When an O atom (neighbours Ga at 1.87 Å (which has 4 O), Ga at 1.88 Å (4 O), In at 2.20 Å (5 O)) in low-density non-crystalline InGaZnO₄ (mass density 5.24 g/cm³) (non-defective cell, melt-quench realization 8, spectrum broadened by 1 eV, photon energies calibrated using the experimental ZnO peak) is calculated with LAK with a full core hole on r²SCAN geometries (remark: such values missed their lab check; a learned potential made the glass), the photon energy at which the O K-edge absorption cross section first reaches 0.25 Mb is 532.08 eV, the centre of gravity of the oxygen K-edge X-ray absorption spectrum over 528–548 eV is 538.34 eV, the energy of the 1st of 3 peaks in the oxygen K-edge X-ray absorption spectrum is 534.8 eV, the O K-edge XAS peak position (peak 2 of 3) is 542.4 eV and the O K-edge XANES peak position (peak 3 of 3) is 546.3 eV.